Calculated properties

At the rev-vdW-DF2 level, the reaction C2* → 2 C* on Ru/Si-terminated CsCl-type RuSi(110) precovered with 12.3 Si per nm² (slab area 0.97 × 10⁻¹⁴ cm² per cell) (remark: this method missed its lab check on clean surfaces' barriers; the surface itself rearranges; the saddle has no imaginary mode on a rigid slab) shows an activation barrier from the adsorbed reactant of 1.44 eV.
According to optB88-vdW//rev-vdW-DF2, the reaction HfH(NH2)CpCl2* → HfHCpCl2* + NH2* on Hf/N-terminated HfN(100) (remark: the same calculation in rev-vdW-DF2 missed its lab check) has an activation barrier from the adsorbed reactant of 0.76 eV.
At the r2SCAN+rVV10//rev-vdW-DF2 level, Mo(NH2)(PF3)2* → Mo(PF3)2* + NH2* on the Mo/N-terminated β-Mo2N(001) surface (remark: the same calculation in rev-vdW-DF2 missed its lab check) shows an activation barrier from the adsorbed reactant of 0.92 eV.
At the rev-vdW-DF2 level, the reaction Al(dmap)Cl2* → Al(dmap)Cl* + Cl* on Al-terminated NiAl(100) (dmap: 1-dimethylamino-2-propoxide) (remark: this method missed its lab check) shows an activation barrier from the adsorbed reactant of 0.06 eV and an energy of the transition state relative to the gas-phase reactant of -2.56 eV.
At the r2SCAN+rVV10//rev-vdW-DF2 level, BF2* → BF* + F* on Pt(111) (remark: the same calculation in rev-vdW-DF2 missed its lab check) shows an activation barrier from the adsorbed reactant of 1.31 eV.
According to optB88-vdW//rev-vdW-DF2, the reaction AlClI2* → AlI2* + Cl* on Al/Cu-terminated η2-CuAl(001) (axes b < c < a) (remark: the same calculation in rev-vdW-DF2 missed its lab check) has an activation barrier from the adsorbed reactant of 0.30 eV and an energy of the transition state relative to the gas-phase reactant of -2.23 eV.
At the rev-vdW-DF2 level, the reaction Ru(Me-amd)2(CO)2* → Ru(CH3NC(CH3)NCH2)(Me-amd)(CO)2* + H* on Ru(10-15) precovered with 11.8 H per nm² (1.69 nm² cell, Me-amd: N,N'-dimethylacetamidinate) (remark: this method missed its lab check on clean surfaces' barriers; an adsorbed state may be short-lived) shows an activation barrier from the adsorbed reactant of 0.95 eV.
At the rev-vdW-DF2 level, the reaction SiOC(CH3)(CHC(CH3)(O))* → acac* + Si* on Sc/Si-terminated ScSi(010) (axes c < a < b) (acac: acetylacetonate) (remark: this method missed its lab check) shows an activation barrier from the adsorbed reactant of 0.18 eV.
At the r2SCAN+rVV10//rev-vdW-DF2 level, HCHO* → CH2* + O* on Ir(111) precovered with 7.8 Cl/nm² (slab area 1.03 × 10⁻¹⁴ cm² per cell) (remark: the same calculation in rev-vdW-DF2 missed its lab check on clean surfaces' barriers; the layer rearranges into a higher form than its reference, and a lower one may exist; an adsorbed state may be short-lived; the barrier may be too high, as the path starts above the reactants' lowest state; the search may have missed a lower arrangement of the layer; a lower path, on which other bonds change too, may exist) shows an activation barrier from the adsorbed reactant of 2.36 eV.
At the rev-vdW-DF2 level, SiCl(CH3)3(ads) → SiCl(CH3)2(ads) + CH3(ads) on Cu(111) (remark: this method missed its lab check; a lower path, on which other bonds change too, may exist; only an estimate, as no saddle converged) shows an activation barrier from the adsorbed reactant of 1.45 eV and an energy of the transition state relative to the gas-phase reactant of 1.01 eV.
According to r2SCAN+rVV10//rev-vdW-DF2, the reaction SiHCH3* → SiCH3* + H* on Si-terminated Mo5Si3(110) (remark: the same calculation in rev-vdW-DF2 missed its lab check) has an activation barrier from the adsorbed reactant of 0.26 eV.
According to RPBE//rev-vdW-DF2, the reaction HI* → H* + I* on Si-terminated TaSi2(10-12) precovered with 6.5 I per nm² (1.53 nm² cell) (remark: the surface itself rearranges; an adsorbed state may be short-lived; the barrier may be too high, as the path starts above the reactants' lowest state; the layer rearranges into a higher form than its reference, and a lower one may exist; the search may have missed a lower arrangement of the layer) has an activation barrier from the adsorbed reactant of 1.56 eV.
At the optB88-vdW//rev-vdW-DF2 level, SiH2I2(a) → SiH2I(a) + I(a) on Si-terminated NbSi2(10-12) predosed to a coverage of 9.1 Cl atoms/nm² (slab area 1.53 × 10⁻¹⁴ cm² per cell) (remark: the same calculation in rev-vdW-DF2 missed its lab check on clean surfaces' barriers; the surface itself rearranges; the layer rearranges into a lower form than its reference; it may split as it lands; the layer has a lower arrangement that the search missed; counts from the reactant's rearranged layer; the top may be too high, as its layer is in a higher form than the reactant's; the search may have missed a lower arrangement of the layer; may include a further rebuilding of the surface) shows an activation barrier from the adsorbed reactant of 2.79 eV.
At the rev-vdW-DF2 level, SiH4* → SiH3* + H* on tetragonal MoSi2(112), Si-terminated, 1.8 C6H6 nm⁻² precoverage (slab area 1.65 × 10⁻¹⁴ cm² per cell) (remark: this method missed its lab check on clean surfaces' barriers) shows an activation barrier from the adsorbed reactant of 0.47 eV and an energy of the transition state relative to the gas-phase reactant of 0.16 eV.
At the optB88-vdW//rev-vdW-DF2 level, the reaction Rh(C2H4)2(acac)* → Rh(C2H4)2* + acac* on Rh(111) precovered with 11.4 Al per nm² (1.57 nm² cell, acac: acetylacetonate) (remark: the same calculation in rev-vdW-DF2 missed its lab check on clean surfaces' barriers; the surface itself rearranges; it may split as it lands; the layer has a lower arrangement that the search missed; the search may have missed a lower arrangement of the layer) shows an activation barrier from the adsorbed reactant of 0.41 eV.
According to optB88-vdW//rev-vdW-DF2, the reaction Co(iPr-amd)2* → Co(CH3CH(CH3)NC(CH3)NC(CH3)CH3)(iPr-amd)* + H* on Co/Si-terminated CoSi(100) precovered with 3.8 I per nm² (1.56 nm² cell, iPr-amd: N,N'-diisopropylacetamidinate) (remark: the same calculation in rev-vdW-DF2 missed its lab check on clean surfaces' barriers; the program warned about an electronic state; the search may have missed a lower arrangement of the layer) has an activation barrier from the adsorbed reactant of 0.80 eV.
According to r2SCAN+rVV10//rev-vdW-DF2, the reaction Al(dmap)Cl2* → AlCl2* + dmap* on Al-terminated Ni2Al3(10-11) (dmap: 1-dimethylamino-2-propoxide) (remark: the same calculation in rev-vdW-DF2 missed its lab check; DFT didn't follow the whole path) has an activation barrier from the adsorbed reactant of 1.36 eV and an energy of the transition state relative to the gas-phase reactant of -0.84 eV.
According to optB88-vdW//rev-vdW-DF2, the reaction H2* → 2 H* on Al-terminated γ-TiAl(110) precovered with 8.8 H per nm² (slab area 1.37 × 10⁻¹⁴ cm² per cell) (remark: the same calculation in rev-vdW-DF2 missed its lab check on clean surfaces' barriers) has an activation barrier from the adsorbed reactant of 0.97 eV, a reverse activation barrier from the separately adsorbed products of 1.32 eV, an energy of the transition state relative to the gas-phase reactant of 0.82 eV and an energy of the transition state less that on the clean surface, both relative to the gas of -0.06 eV.
According to r2SCAN+rVV10//rev-vdW-DF2, Al(CH3CH(CH2)CH3)3F* ⟶ Al(CH3CH(CH2)CH3)2F* + CH3CH(CH2)CH3* over Al-terminated D023-ZrAl3(110) (remark: the same calculation in rev-vdW-DF2 missed its lab check) has an activation barrier from the adsorbed reactant of 0.73 eV.
According to optB88-vdW//rev-vdW-DF2, the reaction Al(C2H5)3* → Al(C2H5)2* + C2H5* on Al-terminated RuAl(100) whose surface already holds 7.4 CO per nm² (slab area 1.07 × 10⁻¹⁴ cm² per cell) (remark: the same calculation in rev-vdW-DF2 missed its lab check on clean surfaces' barriers; the layer rearranges into a lower form than its reference; the barrier may be too high, as the path starts above the reactants' lowest state; the surface itself rearranges; the layer rearranges into a higher form than its reference, and a lower one may exist; an earlier saddle may be higher) has an activation barrier from the adsorbed reactant of 0.79 eV.
According to RPBE//rev-vdW-DF2, the reaction CH2CHCHO* → CH2CHCO* + H* on Ni(111) has an activation barrier from the adsorbed reactant of 0.60 eV and an energy of the transition state relative to the gas-phase reactant of 0.11 eV.
According to RPBE//rev-vdW-DF2, the reaction Al(dmap)I2* → AlI2* + dmap* on Al/Cu-terminated θ-CuAl2(101) (dmap: 1-dimethylamino-2-propoxide) (remark: an earlier saddle may be higher; the reactant is unbound in this method, so this means little) has an activation barrier from the adsorbed reactant of 0.70 eV.
At the RPBE//rev-vdW-DF2 level, the step Mo((CH3)3CN)2(N(CH3)2)2* ⟶ Mo((CH3)3CN)2(N(CH3)2)* + N(CH3)2* over Mo(321) bearing 5.4 × 10¹⁴ CO cm⁻² (slab area 1.67 × 10⁻¹⁴ cm² per cell) (remark: the barrier may be far too high, as the path may not begin at the reactant's lowest pose; the reactant is unbound in this method, so this means little) shows an activation barrier from the adsorbed reactant of 0.96 eV.
According to RPBE//rev-vdW-DF2, the reaction Ni(CH2CHCH2)(CH2CHCH)* → Ni(CH2CHCH2)* + CH2CHCH* on Ni/Si-terminated NiSi(010) (axes b < a < c) has an activation barrier from the adsorbed reactant of 0.58 eV.
According to optB88-vdW//rev-vdW-DF2, the reaction Me-amd* → CH3NC(CH3)NCH2* + H* on the Co(0001) surface (Me-amd: N,N'-dimethylacetamidinate) (remark: the same calculation in rev-vdW-DF2 missed its lab check) has an activation barrier from the adsorbed reactant of 0.71 eV.
At the r2SCAN+rVV10//rev-vdW-DF2 level, the reaction Sc(MeCp)3* → Sc(MeCp)2* + (MeCp)* on Al/Sc-terminated Al3Sc(111) precovered with 6.9 CH3 per nm² (slab area 2.03 × 10⁻¹⁴ cm² per cell) (remark: the same calculation in rev-vdW-DF2 missed its lab check on clean surfaces' barriers; only an estimate, as no saddle converged) shows an activation barrier from the adsorbed reactant of 2.06 eV and an energy of the transition state relative to the gas-phase reactant of 1.44 eV.
According to optB88-vdW//rev-vdW-DF2, the reaction TiCpCl3* → Ti(cyclo[CCHCHCHCH])Cl3* + H* on Si-terminated C49-TiSi2(021) (axes a < c < b) (remark: the same calculation in rev-vdW-DF2 missed its lab check; an adsorbed state has a lower form, perhaps behind a barrier; further bonds break past the saddle) has an activation barrier from the adsorbed reactant of 0.91 eV.
According to rev-vdW-DF2, MoF5(a) → MoF4(a) + F(a) on Si-terminated Mo3Si(110) predosed to a coverage of 5.2 I atoms/nm² (slab area 1.35 × 10⁻¹⁴ cm² per cell) (remark: this method missed its lab check on clean surfaces' barriers) has an activation barrier from the adsorbed reactant of 0.54 eV, an energy of the transition state relative to the gas-phase reactant of -1.64 eV and an energy of the transition state less that on the clean surface, both relative to the gas of 1.04 eV.
At the r2SCAN+rVV10//rev-vdW-DF2 level, the reaction cyclo[C(CH3)(SiH3)CHCHCHCH]* → cyclo[C(CH3)(SiH2)CHCHCHCH]* + H* on Si-terminated ZrSi2(021) (axes c < a < b) (remark: the same calculation in rev-vdW-DF2 missed its lab check) shows an activation barrier from the adsorbed reactant of 0.25 eV and an energy of the transition state relative to the gas-phase reactant of -1.21 eV.
At the optB88-vdW//rev-vdW-DF2 level, the reaction Si3H8* → SiH3SiH2* + SiH3* on Si-terminated MnP-type RhSi(011) (axes b < a < c) precovered with 10.1 F per nm² (1.58 nm² cell) (remark: the same calculation in rev-vdW-DF2 missed its lab check on clean surfaces' barriers; the surface itself rearranges; the layer rearranges into a lower form than its reference; the layer has a lower arrangement that the search missed; counts from the reactant's rearranged layer; the top may be too high, as its layer is in a higher form than the reactant's; may include a further rebuilding of the surface; only an estimate, as no saddle converged) shows an activation barrier from the adsorbed reactant of 1.62 eV.
At the optB88-vdW//rev-vdW-DF2 level, the reaction AlH3(N(CH3)3)* → AlH3* + N(CH3)3* on Al-terminated Al3Ti(110) precovered with 7.1 CH3 per nm² (slab area 1.4 × 10⁻¹⁴ cm² per cell) (remark: the same calculation in rev-vdW-DF2 missed its lab check on clean surfaces' barriers; an adsorbed state may be short-lived; the layer has a lower arrangement that the search missed; the search may have missed a lower arrangement of the layer; the layer is metastable) shows an activation barrier from the adsorbed reactant of 0.28 eV.